Simulation summary

| Formula | Symmetry | Case | Functional | Result | lab value |
|---|---|---|---|---|---|
| CuZnF<sub>5</sub> | C2/c, #15 | - | r2SCAN meta-GGA | splitting between the top valence band and the next same-spin band 0.25 eV | - |
| Tl<sub>2</sub>MnCr<sub>2</sub>Se<sub>6</sub> | C2/m, #12 | - | r2SCAN meta-GGA | mean atomic volume 24.7 Å³/atom | - |
| Tl2VF6 | C2/m | - | r2SCAN+U | magnetic moment per atom 0.11 μB/atom | - |
| Mo<sub>3</sub>P (trimolybdenum phosphide) | I-42m, #121 | - | r2SCAN meta-GGA | Fermi-level density of states 0.70 per eV per atom | - |
| Nb<sub>6</sub>MoIr | Amm2, #38 | 193Ir Mössbauer effect | r2SCAN meta-GGA | Ir IS vs. Ir metal 1.50 mm/s | - |
| BaTiF6 | Fm-3m | - | r2SCAN meta-GGA | shear modulus of elasticity 14.9 GPa; Young's modulus of elasticity 40.2 GPa; Poisson's ratio 0.35; mass density 2.78 g cm⁻³; K 44.3 GPa; A^U 13 | - |
| CsCeMnO<sub>3</sub> | Cmcm, #63 | - | r2SCAN+U | Pugh's ratio B/G 2.66; longitudinal acoustic velocity 3.59 km s⁻¹; S-wave velocity V<sub>S</sub> 1.79 km s⁻¹; Debye-averaged speed of sound 2.01 km s⁻¹; Θ<sub>D</sub> 220 K; minimum lattice thermal conductivity κ<sub>min</sub> 0.54 W m-1 K-1 | - |
| Ta<sub>4</sub>NbIr<sub>5</sub> | P4/mmm, #123 | - | r2SCAN meta-GGA | Ta 5d partial density of states at the Fermi level per eV per Ta atom 0.86; Nb 4d partial density of states at the Fermi level per eV per Nb atom 0.87; Ir 5d partial density of states at the Fermi level per eV per Ir atom 0.37 | - |
| CaAu6In2 | C2/m | - | r2SCAN meta-GGA | 450 nm reflectance 67 %; 550 nm reflectance 70 %; 633 nm reflectance 72 %; 650 nm reflectance 71 % | - |
| CoRh5 | Pmmm | - | r2SCAN meta-GGA | Fermi-level density of states 1.28 per eV per atom | - |
| YNiSn<sub>3</sub> | I4mm, #107 | - | r2SCAN meta-GGA | plasma frequency ω<sub>p</sub> 3.84 eV; root mean square (RMS) electron velocity on the Fermi surface 5.76 ×10⁵ m/s; resistivity–mean free path product (ρλ) 21.7 ×10⁻¹⁶ Ω m²; plasma frequency along the direction where it is lowest 2.63 eV; ω<sub>p</sub>,max 4.32 eV; resistivity × MFP along the best axis 17.3 ×10⁻¹⁶ Ω m² | - |
| BaCaTe<sub>2</sub> | R3m, #160 | - | r2SCAN+rVV10 | conduction-band effective mass parallel to the ab plane 0.49 m_0; conduction-band effective mass along c 0.74 m_0 | - |
| Sc<sub>3</sub>Au<sub>5</sub> | P-62m, #189 | - | r2SCAN meta-GGA | C<sub>abs</sub>/V of a small sphere in water (400–700 nm) 21 μm²/μm³; C<sub>abs</sub>/V of a small sphere in water (700–1350 nm) 6.9 μm²/μm³ | - |
| Zr<sub>4</sub>AuZn | P4/mmm, #123 | - | r2SCAN meta-GGA | average atomic basin volume of zirconium from Bader analysis 18.6 Å^3; average atomic basin volume of gold from Bader analysis 25.8 Å^3; average atomic basin volume of zinc from Bader analysis 21.3 Å^3 | - |
| NbRh<sub>6</sub>Ir<sub>2</sub> | C2/m, #12 | - | r2SCAN meta-GGA | average atomic basin volume of niobium from Bader analysis 11.4 Å^3; average atomic basin volume of rhodium from Bader analysis 14.1 Å^3; average atomic basin volume of iridium from Bader analysis 16.1 Å^3 | - |
| ScMgZn11 | C2/m | - | r2SCAN meta-GGA | interband imaginary permittivity ε″ at 3 eV 20; interband imaginary permittivity ε″ at 5 eV 3.5 | - |
| La<sub>3</sub>Co<sub>2</sub>ScO<sub>9</sub> | P-3m1, #164 | - | r2SCAN+U | conduction-band effective mass parallel to the ab plane 1.1 m_0; conduction-band effective mass along c 1.0 m_0 | - |
| Pd<sub>6</sub>ZnAs<sub>2</sub> | C2/m, #12 | - | r2SCAN meta-GGA | unsigned quadrupole coupling constant (QCC) of As 18.8 MHz; highest pure quadrupole resonance frequency of arsenic 9.60 MHz | - |
| BaAuBi | I4<sub>1</sub>md, #109 | - | r2SCAN+rVV10 | CIE L* 73; CIELAB a* 9; CIELAB yellow-blue coordinate b* 4; CIE 1976 a,b chroma 10 | - |
| Sc<sub>3</sub>Ag<sub>2</sub>Sn | Cmmm, #65 | - | r2SCAN meta-GGA | interband imaginary permittivity ε″ at 3 eV 8.8; interband imaginary permittivity ε″ at 5 eV 7.8 | - |
| Rh<sub>2</sub>VTe<sub>6</sub> | C2/m, #12 | - | r2SCAN+rVV10 | rhodium electric field gradient (V<sub>zz</sub>) 1.74 ×10²¹ V/m²; η of the EFG at Rh 0.52; vanadium electric field gradient (V<sub>zz</sub>) 3.32 ×10²¹ V/m²; η of the EFG at V 0.98; unsigned quadrupole coupling constant (QCC) of V 4.18 MHz; highest pure quadrupole resonance frequency of vanadium 0.803 MHz | - |
| CaPdPt | Imma | - | r2SCAN meta-GGA | bulk modulus B<sub>0</sub> 126 GPa | - |
| BiOF | Pbcm | - | r2SCAN meta-GGA | C44 43.7 GPa; C55 15.5 GPa; C66 22.0 GPa | - |
| HfSnBi | P4/nmm, #129 | - | r2SCAN+rVV10 | Fermi-level density of states 0.42 per eV per atom | - |
| syngenite (K<sub>2</sub>Ca(SO<sub>4</sub>)<sub>2</sub>·H<sub>2</sub>O) | - | - | r2SCAN meta-GGA | E_above_hull 0.0 meV atom⁻¹; cohesive energy E<sub>c</sub> 4.49 eV atom⁻¹; mass density 2.60 g cm⁻³ | density 2.574 g/cm³ (syngenite, calculated from X-ray cell) |
| Y<sub>2</sub>Mn<sub>4</sub>Co<sub>3</sub>C<sub>3</sub> | C2/c, #15 | - | r2SCAN meta-GGA | formation energy from the elements -0.13 eV atom⁻¹ | - |
| Hf<sub>3</sub>Fe<sub>2</sub>Ni | P4/mmm, #123 | - | r2SCAN meta-GGA | DOS at E<sub>F</sub> with SOC 0.51 per eV per atom; cohesive energy E<sub>c</sub> including the spin-orbit interaction 5.55 eV atom⁻¹ | - |
| Sc<sub>4</sub>C<sub>2</sub>SbS | P-6m2, #187 | - | r2SCAN meta-GGA | sulfur electric field gradient (V<sub>zz</sub>) 2.07 ×10²¹ V/m²; η of the EFG at S 0.00; unsigned quadrupole coupling constant (QCC) of S 3.48 MHz; highest pure quadrupole resonance frequency of sulfur 1.74 MHz | - |
| GdAsS | Pnma | - | r2SCAN meta-GGA | largest magnetic moment from the spin density integrated over an atomic sphere 6.99 Bohr magnetons; energy change from the most favourable altermagnetic order to the most favourable competing order -5.9 meV per magnetic atom | - |
| K<sub>2</sub>UW<sub>3</sub>O<sub>12</sub> | R-3m, #166 | - | r2SCAN+U | mean atomic volume 16.2 Å³/atom | - |
| Na<sub>4</sub>Ag<sub>2</sub>BiP | Amm2, #38 | - | r2SCAN with spin–orbit coupling | SOC-induced valence-band spin splitting 0.00 meV; k-linear spin-splitting coefficient of the valence band 0.09 eV Å; energy separation of the spin-split conduction bands 61 meV; CB spin-splitting coefficient α 0.67 eV Å | - |
| Sr<sub>2</sub>OTe | Cmcm, #63 | - | r2SCAN+rVV10 shifted to the HSE06 gap | refractive index in the long-wavelength limit 2.16; ion-clamped dielectric constant 4.68; refractive index at a wavelength of 589 nm 2.29; long-wavelength Δn 0.034; 589 nm birefringence 0.051; direct absorption edge (α = 1 μm⁻¹) 2.91 eV | - |